Calculated properties

Q: What does r2SCAN+U give for La2Gd2Cu2TiO10 (P21/c)?
A: The elastic shear modulus is 68 GPa and the Young modulus is 176 GPa.

Task: estimate the DFT-r2SCAN result for Zr2V3Al (P63/mmc).
Answer: elastic shear modulus 43 GPa and Young modulus 114 GPa

Task: estimate the DFT-r2SCAN result for InGa12AlN14 (Pmm2).
Answer: elastic shear modulus 108 GPa and Young modulus 272 GPa

Q: What does r2SCAN+rVV10 give for LiCdAl3Sb4 (P-42m)?
A: The elastic shear modulus is 30 GPa and the Young modulus is 75 GPa.

Q: What does r2SCAN+rVV10 give for Mg4HgZn3Te8 (P-4)?
A: The elastic shear modulus is 16 GPa and the Young modulus is 43 GPa.

Q: What does DFT-r2SCAN give for rock-salt InSe (Fm-3m)?
A: The elastic shear modulus is 13 GPa and the Young modulus is 36 GPa.

Task: estimate the DFT-r2SCAN result for Cu3Si (Pmmn).
Answer: elastic shear modulus 66.2 GPa and Young modulus 175 GPa

Task: estimate the DFT-r2SCAN result for CuAgP4 (Pc).
Answer: elastic shear modulus 47.2 GPa and Young modulus 120 GPa

Task: estimate the r2SCAN+U result for ZnTaMo3O8 (P21).
Answer: elastic shear modulus 53 GPa and Young modulus 141 GPa

Q: What does DFT-r2SCAN give for Ca2Al3Zr14N19 (R3m)?
A: The elastic shear modulus is 156 GPa and the Young modulus is 381 GPa.

Task: estimate the DFT-r2SCAN result for Ti3Rh5B2 (P4/mbm).
Answer: elastic shear modulus 102 GPa and Young modulus 267 GPa

Q: What does DFT-r2SCAN give for WTc (P42/mmc)?
A: The elastic shear modulus is 127 GPa and the Young modulus is 337 GPa.